We ran r2SCAN meta-GGA on MgZrSe2 [P63/mmc, No. 194] and found that its elastic constant C33 is 173.2 GPa, its elastic constant C44 is 64.18 GPa, its Poisson's ratio (Hill average) is 0.247, its longitudinal speed of sound in a polycrystal is 5.421 km/s, its transverse speed of sound in a polycrystal is 3.144 km/s and its elastic Debye temperature is 381.2 K.
We ran GGA-PBEsol on Ir2Ag3Cu2 [C2/m, No. 12] and found that its density of states within about 0.2 eV of the Fermi level is 0.961 states/eV per atom.
When CsTcF6 [R-3m, No. 166] (biaxially strained by -1.5% in the (0001) plane) is calculated with GGA-PBEsol (remark: doubtful: the average over energy may be far from the value at the Fermi level itself, and can even change the other way), the density of states within about 0.2 eV of the Fermi level is 1.892 states/eV per atom.
When TiWO5 [C2/c, No. 15] is calculated with GGA-PBEsol, the electron effective mass is 0.66 m_e.